Formula, Space group, Case, Functional, Remark, Energy of formation [eV]
Ta6AlGe, Pm-3, "neutral C interstitial, 32-atom cell, from the pure elements", DFT-PBEsol, -, 1.0
tetragonal LiS2Y, "I41/amd, tetragonal", "neutral yttrium antisite on the lithium site, 32-atom supercell, referenced to the pure elements", DFT (r2SCAN), doubtful, -0.7
monoclinic Al2GaN7Sc4, "Cm, monoclinic", "neutral scandium vacancy (site 1 of 4), 28-atom supercell, referenced to the pure elements", MACE-MPA-0+D3(BJ) (machine-learned potential), -, 8.0
orthorhombic Ca5F2N4Nb, "Amm2, orthorhombic", "neutral interstitial calcium, 36-atom supercell, referenced to the pure elements", r2SCAN+SOC, doubtful: it includes the strain energy of another functional's geometry, 1.9
trigonal N5Nb3TaV, "P3m1, trigonal", "neutral niobium vacancy (site 1 of 3), 40-atom supercell, referenced to the pure elements", PET-OMAD-S (machine-learned potential), -, 3.2
tetragonal Ru4Sc3Si, "P4/mmm, tetragonal", "neutral scandium vacancy (14-fold site), 32-atom supercell, referenced to the pure elements", AM05, doubtful: it includes the strain energy of another functional's geometry, 4.9
orthorhombic AgO3Pd, "Cmmm, orthorhombic", "neutral palladium antisite on the silver site (8-fold site), 30-atom supercell, referenced to the pure elements", SevenNet-l3i5 (machine-learned potential), -, -0.2
Sr3Fe2SnO9, P-3, "neutral Fe vacancy, 45-atom cell, from the pure elements", DFT-PBEsol, -, 5.0
triclinic ordered Sn0.4375Ge0.5625, "P1, triclinic", "neutral tin antisite on the germanium site (site 8 of 9), 32-atom simulation cell, Sn-rich chemical potentials", r2SCAN+rVV10, doubtful: it includes the strain energy of another functional's geometry, -0.1
rock-salt lanthanum monosulfide, "Fm-3m, cubic", "neutral interstitial hydrogen atom, 32-atom simulation cell, S-rich chemical potentials", PET-MAD-S 1.6 (machine-learned potential), -, -0.2
rhombohedral H6Li4Ru, "R-3c, rhombohedral", "neutral interstitial oxygen atom, 44-atom supercell, referenced to the pure elements", hybrid DFT (HSE06), -, -2.4
tetragonal GaGe2Sb, "I-42d, tetragonal", "neutral interstitial lithium atom, 32-atom supercell, referenced to the pure elements", r2SCAN+SOC, doubtful: it includes the strain energy of another functional's geometry, 0.0
Nb2RhS6, -, "neutral sulfur vacancy (site 1 of 3) in a sheet, 45-atom supercell, referenced to the pure elements", rev-vdW-DF2, doubtful: it includes the strain energy of another functional's geometry, 2.2
Ga7P2As2Sb3, Cm, "neutral Sb vacancy (site 1 of 3), 42-atom cell, from the pure elements", DFT (r2SCAN), doubtful, 2.3
tetragonal Ga4Ir3Pt, "P4/mmm, tetragonal", "neutral gallium antisite on the iridium site (next to 8 Ga, 5 Ir and 1 Pt), 32-atom supercell, referenced to the pure elements", DFT (r2SCAN), -, 1.8
Ir7Ga, Fm-3m, "neutral C interstitial, 32-atom cell, Ga-rich", SevenNet-0 (machine-learned potential), -, 1.9
tetragonal Hf3Ir12Sc, "P4/mmm, tetragonal", "neutral iridium vacancy (site 1 of 5), 32-atom supercell, referenced to the pure elements", hybrid DFT (HSE06), doubtful: it includes the strain energy of another functional's geometry, 3.1
cubic GeIrPt, "F-43m, cubic", "neutral interstitial platinum, 24-atom supercell, referenced to the pure elements", rev-vdW-DF2, doubtful: it includes the strain energy of another functional's geometry, 2.6
Rb2CaMgBi2, P-4m2, "neutral Rb-on-Ca antisite, 24-atom cell, from the pure elements", DFT (r2SCAN), -, 2.7
BaPd4Bi2, P42/mnm, "neutral Bi vacancy, 28-atom cell, from the pure elements", PET-OMat-S (machine-learned potential), -, 1.3
hexagonal BaMg6Zn4, "P-6m2, hexagonal", "neutral interstitial barium, 33-atom supercell, referenced to the pure elements", DFT (r2SCAN), -, 2.4
orthorhombic ordered CdSe0.75Te0.25, "Amm2, orthorhombic", "neutral interstitial selenium, 32-atom supercell, referenced to the pure elements", MS0, doubtful: it includes the strain energy of another functional's geometry, 1.2
triclinic AlAs4Ga6Sb3, "P1, triclinic", "neutral gallium vacancy (site 6 of 6), 28-atom supercell, referenced to the pure elements", DFT-PBEsol, -, 2.3
MnCr2Se4, P-1, "neutral Mn vacancy, 28-atom cell, from the pure elements", DFT (r2SCAN), doubtful: it includes the strain energy of another functional's geometry, 1.5